Computed values

[HSE06 on r²SCAN geometries] amorphous In-Ga-Zn-O (In:Ga:Zn = 2:1:3), In atom (bonded to 6 O; 3.55 Å from the defect) at an O vacancy (charge 0; the missing O was bonded to 1 In and 2 Zn; nearest metals In at 1.2 Å, Zn at 2.3 Å, Zn at 2.4 Å, In at 3.0 Å and Zn at 3.1 Å) (remark: such values missed their lab check, which had only other elements; a learned potential made the glass; includes a lasting rearrangement of the glass): quadrupole coupling C_Q of ¹¹⁵In = -138 MHz
[r²SCAN with semicore states] amorphous InGaZnO4 (cooled at 270 K/ps), In atom (bonded to 5 O at 2.07 to 2.20 Å), defect-free, quenched sample 6 (remark: such values missed their lab check, which had only other elements; a learned potential made the glass): quadrupole coupling C_Q of ¹¹⁵In = 385 MHz
[r²SCAN] a-InGaO (In:Ga = 3:1), In atom (neighbours O at 2.08, 2.18, 2.18 and 2.19 Å; H at 1.92 Å; nearest metal In at 3.09 Å; 1.92 Å from the defect) at an O vacancy holding one H (charge +1; as H on metal; the missing O was bonded to 3 In and 1 Ga; nearest metals In at 2.1 Å, In at 2.4 Å, In at 2.5 Å, Ga at 3.2 Å and Ga at 3.4 Å) (remark: such values missed their lab check, which had only other elements; a learned potential made the glass; includes a lasting rearrangement of the glass): quadrupole coupling C_Q of ¹¹⁵In = -223 MHz, field-gradient asymmetry η = 0.71
[r²SCAN with semicore states] a-InGaO (In:Ga = 1:5), In atom (bonded to 6 O at 2.07 to 2.39 Å), defect-free, quenched sample 2 (remark: such values missed their lab check, which had only other elements; a learned potential made the glass): quadrupole coupling C_Q of ¹¹⁵In = 259 MHz
[r²SCAN] amorphous In-Ga-Zn-O (In:Ga:Zn = 5:1:3), In atom (neighbours O at 2.11, 2.17, 2.17, 2.20 and 2.32 Å; H at 1.88 Å; nearest metal Ga at 3.11 Å; 1.88 Å from the defect) at interstitial H (charge -1; as H on metal; nearest metals In at 1.9 Å, In at 2.1 Å, Ga at 2.2 Å, Zn at 3.0 Å and Zn at 3.1 Å) (remark: such values missed their lab check, which had only other elements; a learned potential made the glass; usually not the lowest form at this charge): quadrupole coupling C_Q of ¹¹⁵In = -187 MHz, field-gradient asymmetry η = 0.42
[r²SCAN] amorphous In-Ga-Zn-O (In:Ga:Zn = 2:2:1), In atom (bonded to 6 O at 2.12 to 2.63 Å), defect-free, quenched sample 6 (remark: such values missed their lab check, which had only other elements; a learned potential made the glass; the sign means little, as η is near 1): quadrupole coupling C_Q of ¹¹⁵In = 207 MHz, field-gradient asymmetry η = 0.98
[r²SCAN] amorphous In-Zn oxide (In:Zn = 1:3), In atom (bonded to 6 O; to 5 O without the defect; 2.72 Å from the defect) at interstitial H (charge +1; as a hydroxyl; nearest metals Zn at 2.1 Å, Zn at 2.4 Å, In at 2.6 Å, In at 2.7 Å and Zn at 2.7 Å) (remark: such values missed their lab check, which had only other elements; a learned potential made the glass; includes a lasting rearrangement of the glass; the sign means little, as η is near 1): quadrupole coupling C_Q of ¹¹⁵In = -192 MHz, field-gradient asymmetry η = 0.93
[LAK on r²SCAN geometries] amorphous In-Ga-Zn-O (In:Ga:Zn = 4:2:3), In atom (bonded to 5 O; 3.19 Å from the defect) at an O vacancy holding one H (charge +1; as H on metal; the missing O was bonded to 2 In and 1 Ga; nearest metals Ga at 1.7 Å, In at 2.2 Å, In at 2.3 Å, Zn at 2.7 Å and Zn at 3.5 Å) (remark: such values missed their lab check, which had only other elements; a learned potential made the glass): quadrupole coupling C_Q of ¹¹⁵In = 207 MHz
[r²SCAN] amorphous In-Ga-Zn-O (In:Ga:Zn = 5:1:6), In atom (bonded to 5 O; 3.97 Å from the defect) at an O vacancy holding one H (charge -1; as H on metal; the missing O was bonded to 1 In, 1 Ga and 2 Zn; nearest metals Zn at 1.9 Å, Ga at 1.9 Å, In at 2.2 Å, Zn at 2.3 Å and Zn at 3.4 Å) (remark: such values missed their lab check, which had only other elements; a learned potential made the glass; it may ionize in a larger cell; metals trap two of the electrons, and in HSE06 such forms are almost never as stable as charge +1; the sign means little, as η is near 1): quadrupole coupling C_Q of ¹¹⁵In = 144 MHz, field-gradient asymmetry η = 1
[HSE06 on r²SCAN geometries] amorphous In-Ga-Zn-O (In:Ga:Zn = 3:1:1), In atom (bonded to 6 O; 3.44 Å from the defect) at interstitial H (charge -1; as H on metal; nearest metals In at 1.8 Å, Ga at 1.8 Å, In at 3.1 Å, Ga at 3.1 Å and In at 3.4 Å) (remark: such values missed their lab check, which had only other elements; a learned potential made the glass; usually not the lowest form at this charge): quadrupole coupling C_Q of ¹¹⁵In = -151 MHz
[LAK on r²SCAN geometries] a-InGaO (In:Ga = 1:1), In atom (bonded to 6 O; 3.44 Å from the defect) at interstitial H (charge +1; as a hydroxyl; nearest metals Ga at 2.5 Å, Ga at 2.6 Å, In at 2.7 Å, In at 3.0 Å and In at 3.0 Å) (remark: such values missed their lab check, which had only other elements; a learned potential made the glass): quadrupole coupling C_Q of ¹¹⁵In = -110 MHz
[LAK on r²SCAN geometries] amorphous In-Ga-Zn-O (In:Ga:Zn = 4:1:1), In atom (bonded to 5 O at 2.00 to 2.63 Å), defect-free, quenched sample 2 (remark: such values missed their lab check, which had only other elements; a learned potential made the glass): quadrupole coupling C_Q of ¹¹⁵In = 168 MHz
[HSE06 on r²SCAN geometries] amorphous In2O3 (a-In2O3), In atom (bonded to 6 O at 2.08 to 2.26 Å), defect-free, quenched sample 4 (remark: such values missed their lab check, which had only other elements; a learned potential made the glass): quadrupole coupling C_Q of ¹¹⁵In = -113 MHz
[LAK on r²SCAN geometries] amorphous In-Ga-Zn-O (In:Ga:Zn = 1:3:2), In atom (bonded to 5 O at 2.04 to 2.54 Å), defect-free, quenched sample 4 (remark: such values missed their lab check, which had only other elements; a learned potential made the glass): quadrupole coupling C_Q of ¹¹⁵In = -212 MHz
[HSE06 on r²SCAN geometries] a-InZnO (In:Zn = 2:1), In atom (bonded to 5 O; 2.74 Å from the defect) at an O vacancy holding two H (charge +2; as one H on metal and a hydroxyl; the missing O was bonded to 2 In and 2 Zn; nearest metals In at 2.0 Å, Zn at 2.1 Å, In at 2.7 Å, Zn at 3.3 Å and Zn at 3.4 Å) (remark: such values missed their lab check, which had only other elements; a learned potential made the glass): quadrupole coupling C_Q of ¹¹⁵In = 333 MHz
[r²SCAN] amorphous In-Ga-Zn-O (In:Ga:Zn = 2:1:1), In atom (bonded to 6 O; 3.87 Å from the defect) (the higher in coupling of 2 such) at an O vacancy holding two H (charge 0; as two H on metals; the missing O was bonded to 2 In and 2 Zn; nearest metals Zn at 2.0 Å, In at 2.1 Å, In at 2.2 Å, Zn at 2.5 Å and Zn at 3.4 Å) (remark: such values missed their lab check, which had only other elements; a learned potential made the glass): quadrupole coupling C_Q of ¹¹⁵In = 237 MHz, field-gradient asymmetry η = 0.78